DFT (r2SCAN) run on Nb2Ni in Fmmm, (001) surface, no spin finished: surface energy per unit area = 2.44 J/m²
r²SCAN+D4 run on TiTa2 in P-3m1 finished: rigidity modulus = 53 GPa, E = 143 GPa
DFT (r2SCAN) run on Mg3InGaSn3Sb8 in P-4 finished: rigidity modulus = 20 GPa, E = 52 GPa
DFT (r2SCAN) run on CaSc3O4 in R-3m finished: rigidity modulus = 110 GPa, E = 271 GPa
PBEsol, with HSE06's band energies run on luzonite Ga3AlAs4 in P-43m finished: acoustic phonon contribution to electron resistivity (to the nearest 5%) = 10 %, electron transport lifetime τtr = 320 fs, mobility of electrons along the most favourable axis, calculated with full matrix elements = 5600 cm²/(V s), n-type Seebeck coefficient magnitude predicted by that model for 10¹⁸ carriers/cm³ = 160 μV K⁻¹, n-type density-of-states effective mass from HSE06 bands = 0.09 m₀, weighted electron mobility μ(m*_DOS/me)^(3/2) = 160 cm²/(V s)
DFT (r2SCAN) run on ScMnPt2 in P4/mmm finished: rigidity modulus = 71 GPa, E = 185 GPa
hybrid DFT (HSE06) run on hafnium tungstate (HfW2O8) in P-3m1 finished: net magnetic moment μ = 0.00 μB per atom
HSEsol run on ScZr2Ir2AgSnSb2 in Imm2 finished: theoretical Eg = 1.14 eV